| crystal | symmetry | case | functional | surface energy γ [J m⁻²] |
|---|---|---|---|---|
| Al5Ag (001) | P2/m | 13.9 Å thin film | r²SCAN | 0.9 |